DFT results

[HSE06+D3] CdAsP (I212121, orthorhombic): net spin moment = 0.00 μB/atom
[DFT (r2SCAN)] K2TiO3 (potassium metatitanate) (Cmcm, orthorhombic): net spin moment = 0.00 μB/atom
[DFT (r2SCAN)] CaFe2As2 (Ca122) (I4/mmm, tetragonal): net spin moment = 0.00 μB/atom
[DFT (r2SCAN)] Ca26MgF54 (Fm-3m, cubic): net spin moment = 0.00 μB/atom